With OFR2, we obtain for AgAlCuS4Tl (space group I-4) a formation energy referenced to the I-4 phases of Ag2TlAlS4 and Cu2TlAlS4 of -4.662 meV/atom.